Computed values

According to r2SCAN+rVV10, La5SrSb6 (space group #12) has an elastic stiffness constant C46 of 18.4 GPa. At the r2SCAN+U level, MoScSr2O6 (space group #12) shows an elastic stiffness constant C46 of 17.8 GPa. According to r2SCAN+rVV10, ZnBa2 (space group #139) has an elastic stiffness constant C11 of 35.7 GPa, an elastic stiffness constant C12 of 8.5 GPa, an elastic stiffness constant C13 of 7.7 GPa, an elastic stiffness constant C33 of 24.4 GPa, an elastic stiffness constant C44 of 6.8 GPa and an elastic stiffness constant C66 of 12.2 GPa. According to r2SCAN+U, MnCu2SbO4 (space group #164) (remark: elastically unstable) has an elastic stiffness constant C11 of 95.2 GPa, an elastic stiffness constant C12 of 93.9 GPa, an elastic stiffness constant C13 of 111 GPa, an elastic stiffness constant C33 of 301 GPa, an elastic stiffness constant C44 of 14.8 GPa and an elastic stiffness constant C14 of 8.2 GPa. According to r2SCAN meta-GGA, Au3Zn4 (space group Immm) has an elastic stiffness constant C11 of 120 GPa, an elastic stiffness constant C12 of 117 GPa, an elastic stiffness constant C13 of 119 GPa, an elastic stiffness constant C22 of 127 GPa, an elastic stiffness constant C23 of 122 GPa and an elastic stiffness constant C33 of 182 GPa. According to r2SCAN meta-GGA, GaPtPdBa (space group #160) has an elastic stiffness constant C11 of 115 GPa, an elastic stiffness constant C12 of 59.7 GPa, an elastic stiffness constant C13 of 39.7 GPa, an elastic stiffness constant C33 of 91.8 GPa, an elastic stiffness constant C44 of 16.4 GPa and an elastic stiffness constant C14 of 1.7 GPa. According to r2SCAN meta-GGA, GaSc6Sb2 (space group #189) has an elastic stiffness constant C11 of 136 GPa, an elastic stiffness constant C12 of 53.9 GPa, an elastic stiffness constant C13 of 46.2 GPa, an elastic stiffness constant C33 of 120 GPa and an elastic stiffness constant C44 of 47.8 GPa. At the r2SCAN meta-GGA level, Zr3Rh4Cu (space group Pmmm) shows an elastic stiffness constant C11 of 279 GPa, an elastic stiffness constant C12 of 166 GPa, an elastic stiffness constant C13 of 144 GPa, an elastic stiffness constant C22 of 242 GPa, an elastic stiffness constant C23 of 141 GPa and an elastic stiffness constant C33 of 253 GPa. At the r2SCAN+U level, Ti3Co2P6TeO24 (space group #146) shows an elastic stiffness constant C11 of 213 GPa, an elastic stiffness constant C12 of 94.9 GPa, an elastic stiffness constant C13 of 56.0 GPa, an elastic stiffness constant C33 of 127 GPa, an elastic stiffness constant C44 of 53.8 GPa and an elastic stiffness constant C14 of -2.2 GPa. According to r2SCAN meta-GGA, Ir2ScSiB (space group #107) has an elastic stiffness constant C11 of 393 GPa, an elastic stiffness constant C12 of 181 GPa, an elastic stiffness constant C13 of 127 GPa, an elastic stiffness constant C33 of 340 GPa, an elastic stiffness constant C44 of 102 GPa and an elastic stiffness constant C66 of 189 GPa. According to r2SCAN+rVV10, Au2CuGeTe4 (space group #82) has an elastic stiffness constant C11 of 76.2 GPa, an elastic stiffness constant C12 of 55.9 GPa, an elastic stiffness constant C13 of 54.9 GPa, an elastic stiffness constant C33 of 71.0 GPa, an elastic stiffness constant C44 of 23.1 GPa and an elastic stiffness constant C66 of 24.8 GPa. At the r2SCAN meta-GGA level, Sr2Rh3PdAs4 (space group P-4m2) shows an elastic stiffness constant C11 of 166 GPa, an elastic stiffness constant C12 of 72.8 GPa, an elastic stiffness constant C13 of 92.7 GPa, an elastic stiffness constant C33 of 164 GPa, an elastic stiffness constant C44 of 47.9 GPa and an elastic stiffness constant C66 of 17.5 GPa. According to r2SCAN meta-GGA, AlZn3Au4Sr2 (space group #115) has an elastic stiffness constant C11 of 112 GPa, an elastic stiffness constant C12 of 43.8 GPa, an elastic stiffness constant C13 of 70.6 GPa, an elastic stiffness constant C33 of 94.2 GPa, an elastic stiffness constant C44 of 24.6 GPa and an elastic stiffness constant C66 of 8.5 GPa. At the r2SCAN+U level, MoMgLa2O6 (space group #2) shows an elastic stiffness constant C45 of 2.2 GPa, an elastic stiffness constant C46 of -11.8 GPa and an elastic stiffness constant C56 of 13.8 GPa. At the r2SCAN+rVV10 level, In2SiTe6 (space group #15) shows an elastic stiffness constant C11 of 62.3 GPa, an elastic stiffness constant C12 of 18.7 GPa, an elastic stiffness constant C13 of 14.4 GPa, an elastic stiffness constant C22 of 27.7 GPa, an elastic stiffness constant C23 of 10.0 GPa and an elastic stiffness constant C33 of 17.0 GPa. At the r2SCAN+U+rVV10 level, VHfI6 (space group #162) shows an elastic stiffness constant C11 of 22.8 GPa, an elastic stiffness constant C12 of 5.3 GPa, an elastic stiffness constant C13 of 3.7 GPa, an elastic stiffness constant C33 of 50.0 GPa, an elastic stiffness constant C44 of 4.6 GPa and an elastic stiffness constant C15 of -0.1 GPa. According to r2SCAN meta-GGA, NiTi2As (space group #11) has an elastic stiffness constant C44 of 114 GPa, an elastic stiffness constant C55 of 75.3 GPa, an elastic stiffness constant C66 of 98.0 GPa, an elastic stiffness constant C15 of -15.7 GPa, an elastic stiffness constant C25 of 4.7 GPa and an elastic stiffness constant C35 of -15.5 GPa. According to r2SCAN meta-GGA, Rh2CrGa (space group Fm-3m) has an elastic stiffness constant C11 of 215 GPa, an elastic stiffness constant C12 of 203 GPa and an elastic stiffness constant C44 of 128 GPa. According to r2SCAN+rVV10, orthorhombic thallium(I) bromide has an elastic stiffness constant C44 of 8.1 GPa, an elastic stiffness constant C55 of 22.1 GPa and an elastic stiffness constant C66 of 3.8 GPa. At the r2SCAN meta-GGA level, MgCrO4 (magnesium chromate) (space group #63) shows an elastic stiffness constant C44 of 47.1 GPa, an elastic stiffness constant C55 of 57.2 GPa and an elastic stiffness constant C66 of 41.1 GPa. At the r2SCAN meta-GGA level, ZrCr2S4 (space group #12) shows an elastic stiffness constant C46 of -0.4 GPa. At the r2SCAN+rVV10 level, C36H44 (space group #2) shows an elastic stiffness constant C44 of 6.2 GPa, an elastic stiffness constant C55 of 7.6 GPa, an elastic stiffness constant C66 of 12.1 GPa, an elastic stiffness constant C14 of 2.2 GPa, an elastic stiffness constant C15 of 0.5 GPa and an elastic stiffness constant C16 of 12.4 GPa. According to r2SCAN+rVV10, In2GeTe (space group #122) has an elastic stiffness constant C11 of 62.6 GPa, an elastic stiffness constant C12 of 37.1 GPa, an elastic stiffness constant C13 of 35.9 GPa, an elastic stiffness constant C33 of 65.1 GPa, an elastic stiffness constant C44 of 27.5 GPa and an elastic stiffness constant C66 of 28.1 GPa. According to r2SCAN+rVV10, C18H16MnN5O4 (space group P-1) has an elastic stiffness constant C44 of 6.5 GPa, an elastic stiffness constant C55 of 9.9 GPa, an elastic stiffness constant C66 of 11.5 GPa, an elastic stiffness constant C14 of -0.7 GPa, an elastic stiffness constant C15 of 0.1 GPa and an elastic stiffness constant C16 of 3.5 GPa.